First-principles data

vdW-DF2 run on NH₃ on an otherwise clean Ru(0001) surface, adsorbed as the whole molecule, 0.99 per square nanometre finished: shortest bond from adsorbate N to surface Ru = 2.29 angstrom